DFT results

CsNaVSe3 (Cmcm, no. 63); HSE; computed electronic band gap: 1.5 eV